When Ba(N3)Cl (P21/m) (gap: HSE06, wavelength: 589, thickness: 500) is calculated with r²SCAN with independent particles and HSE06's gap, at long wavelengths, the static refractive index in the independent-particle approximation is 1.85 and the long-wavelength birefringence in the independent-particle approximation is 0.537.
We ran r²SCAN with independent particles and HSE06's gap, at long wavelengths on CaCd(SeCN)4 (P-1) (gap: HSE06, wavelength: 589, thickness: 500) and found that its static refractive index in the independent-particle approximation is 1.93 and its long-wavelength birefringence in the independent-particle approximation is 0.539.
When P4O9 (Pm) (gap: own, wavelength: 589, thickness: 500) is calculated with r²SCAN with independent particles and r²SCAN's gap, at long wavelengths, the static refractive index in the independent-particle approximation is 1.73 and the long-wavelength birefringence in the independent-particle approximation is 0.129.
When wurtzite-derived Mg2SbN3 (gap: HSE06, wavelength: 589, thickness: 500) is calculated with r²SCAN+rVV10 with independent particles and HSE06's gap, at long wavelengths, the static refractive index in the independent-particle approximation is 2.24 and the long-wavelength birefringence in the independent-particle approximation is 0.010.
We ran r²SCAN with independent particles and HSE06's gap, at long wavelengths on Mg3ZnO4 (I4/mmm) (gap: HSE06, wavelength: 589, thickness: 500) and found that its static refractive index in the independent-particle approximation is 1.78 and its long-wavelength birefringence in the independent-particle approximation is 0.013.
We ran r²SCAN with independent particles and HSE06's gap, at long wavelengths on NbOCl2 (Pmn21) (gap: HSE06, wavelength: 589, thickness: 500) and found that its static refractive index in the independent-particle approximation is 2.21 and its long-wavelength birefringence in the independent-particle approximation is 0.479.
We ran r²SCAN with independent particles and r²SCAN+D4's gap, at long wavelengths on TeSe2 (C2) (gap: own, wavelength: 589, thickness: 500) and found that its static refractive index in the independent-particle approximation is 3.93 and its long-wavelength birefringence in the independent-particle approximation is 0.825.
When InSn2SbO8 (C2/m) (gap: HSE06, wavelength: 589, thickness: 500) is calculated with r²SCAN with independent particles and HSE06's gap, at long wavelengths, the static refractive index in the independent-particle approximation is 1.94 and the long-wavelength birefringence in the independent-particle approximation is 0.077.
When YScCl3 (C2/m) (gap: HSE06, wavelength: 1550, thickness: 500) is calculated with r²SCAN+rVV10 with independent particles and HSE06's gap, at long wavelengths, the static refractive index in the independent-particle approximation is 2.75 and the long-wavelength birefringence in the independent-particle approximation is 0.211.
When LiCuO2 (P21/c) (gap: HSE06, wavelength: 589, thickness: 500) is calculated with r²SCAN+rVV10 with independent particles and HSE06's gap, at long wavelengths, the static refractive index in the independent-particle approximation is 2.93 and the long-wavelength birefringence in the independent-particle approximation is 0.379.
When ReTc5Sn2As12 (Cmc21) (gap: HSE06, wavelength: 2000, thickness: 500) is calculated with r²SCAN+rVV10 with independent particles and HSE06's gap, at long wavelengths, the static refractive index in the independent-particle approximation is 4.74 and the long-wavelength birefringence in the independent-particle approximation is 0.031.
We ran r²SCAN+rVV10 with independent particles and HSE06's gap, at long wavelengths on cubic Sc2O3 (gap: HSE06, wavelength: 589, thickness: 500) and found that its static refractive index in the independent-particle approximation is 1.98 and its long-wavelength birefringence in the independent-particle approximation is 0.000. In experiments on it, the refractive index is 1.994 (at 589 nm).